According to the Bethe-Salpeter equation (on r2SCAN's bands), zircon-type scandium phosphate in I4$_1$/amd has a Bethe-Salpeter binding energy E$_b$ of the first singlet exciton of 1.252 eV, an exciton singlet–triplet splitting of 16.8 meV, a lowest bright exciton oscillator strength for optimally polarised light of 2.47 per nm³, a total oscillator strength of the lowest bright exciton of 1.65 per nm³, an energy difference ΔE between the first non-dark singlet state and the lowest singlet state of 37 meV and a first bright exciton energy above S$_1$ of 60 meV.